Computed values

Within r2SCAN, FeCoRuAl in F-43m is found to have an avg. Bader charge (Fe) of 0.43 e, an avg. Bader charge (Co) of -0.60 e, an avg. Bader charge (Ru) of -1.75 e and an avg. Bader charge (Al) of 1.91 e. Hf3MoAl8 in R3m, #160 was studied in r2SCAN, where its avg. Bader charge (Hf) equals 0.97 e, its avg. Bader charge (Mo) equals -0.52 e and its avg. Bader charge (Al) equals -0.30 e. ScMg2Ir in Cmcm was studied in r2SCAN, where its avg. Bader charge (Sc) equals 1.46 e, its avg. Bader charge (Mg) equals 1.40 e and its avg. Bader charge (Ir) equals -4.26 e. Within r2SCAN, La2RuInC in P4/mmm, #123 is found to have an avg. Bader charge (La) of 1.44 e, an avg. Bader charge (Ru) of -0.48 e, an avg. Bader charge (In) of -0.99 e and an avg. Bader charge (C) of -1.41 e. Within r2SCAN, ZrHg3 in Pm-3m is found to have an avg. Bader charge (Zr) of 1.55 e and an avg. Bader charge (Hg) of -0.52 e. Within r²SCAN+rVV10, Ba4Pt2I in R-3m, #166 is found to have an avg. Bader charge (Ba) of 1.06 e, an avg. Bader charge (Pt) of -1.70 e and an avg. Bader charge (I) of -0.83 e. Rb3Dy2ErO6 in C2/m, #12 was studied in r2SCAN, where its avg. Bader charge (Rb) equals 0.81 e, its avg. Bader charge (Dy) equals 2.12 e, its avg. Bader charge (Er) equals 2.13 e and its avg. Bader charge (O) equals -1.46 e. NaLiMoF6 in C2/c, #15 was studied in r²SCAN+U, where its avg. Bader charge (Na) equals 0.92 e, its avg. Bader charge (Li) equals 0.92 e, its avg. Bader charge (Mo) equals 2.63 e and its avg. Bader charge (F) equals -0.74 e. VCrC in P2_12_12, #18 was studied in r2SCAN, where its avg. Bader charge (V) equals 1.09 e, its avg. Bader charge (Cr) equals 0.71 e and its avg. Bader charge (C) equals -1.80 e. Within r2SCAN, LaCo2Al9 in I4_1/amd, #141 is found to have an avg. Bader charge (La) of 1.31 e, an avg. Bader charge (Co) of -3.53 e and an avg. Bader charge (Al) of 0.64 e. Within r2SCAN, CsLi(NH2)2 in P6222 is found to have an avg. Bader charge (Cs) of 0.81 e, an avg. Bader charge (Li) of 0.89 e, an avg. Bader charge (N) of -1.38 e and an avg. Bader charge (H) of 0.27 e. Within r2SCAN, Sr4Ag3Al in Pmm2 is found to have an avg. Bader charge (Sr) of 1.27 e, an avg. Bader charge (Ag) of -1.40 e and an avg. Bader charge (Al) of -0.88 e. LaFe2C3 in Cmcm, #63 was studied in r2SCAN, where its avg. Bader charge (La) equals 1.73 e, its avg. Bader charge (Fe) equals 0.65 e and its avg. Bader charge (C) equals -1.01 e. Au2GeBi in Pmmn, #59 was studied in r2SCAN, where its avg. Bader charge (Au) equals -0.48 e, its avg. Bader charge (Ge) equals 0.48 e and its avg. Bader charge (Bi) equals 0.48 e. ordered Cd0.5Zn0.5Se in P3m1, #156 was studied in r²SCAN+rVV10, where its avg. Bader charge (Cd) equals 0.80 e, its avg. Bader charge (Zn) equals 0.85 e and its avg. Bader charge (Se) equals -0.82 e. Y4SnSb2Se in P2/m, #10 was studied in r²SCAN+rVV10, where its avg. Bader charge (Y) equals 1.72 e, its avg. Bader charge (Sn) equals -1.87 e, its avg. Bader charge (Sb) equals -1.75 e and its avg. Bader charge (Se) equals -1.50 e. Y4ScS5 in I4/mmm, #139 was studied in r2SCAN, where its avg. Bader charge (Y) equals 1.73 e, its avg. Bader charge (Sc) equals 1.61 e and its avg. Bader charge (S) equals -1.71 e. Within r2SCAN, Sc2TiGa9 in P4/mmm, #123 is found to have an avg. Bader charge (Sc) of 1.39 e, an avg. Bader charge (Ti) of 1.19 e and an avg. Bader charge (Ga) of -0.44 e. Within r2SCAN, hexagonal tantalum disilicide is found to have an avg. Bader charge (Ta) of 0.95 e and an avg. Bader charge (Si) of -0.48 e. NiBi in Cmcm was studied in r2SCAN, where its avg. Bader charge (Ni) equals -0.20 e and its avg. Bader charge (Bi) equals 0.20 e. Within r2SCAN, ZnIn in P6_3/mmc, #194 is found to have an avg. Bader charge (Zn) of -0.16 e and an avg. Bader charge (In) of 0.16 e. Within r²SCAN+rVV10, Ba6PdP in C2/m is found to have an avg. Bader charge (Ba) of 0.62 e, an avg. Bader charge (Pd) of -1.78 e and an avg. Bader charge (P) of -1.95 e. ytterbium(II) bromide in Pnnm, #58 was studied in r²SCAN+rVV10, where its avg. Bader charge (Yb) equals 1.55 e and its avg. Bader charge (Br) equals -0.78 e. Within r2SCAN, Heusler ScPt2Al is found to have an avg. Bader charge (Sc) of 1.68 e, an avg. Bader charge (Pt) of -1.76 e and an avg. Bader charge (Al) of 1.85 e.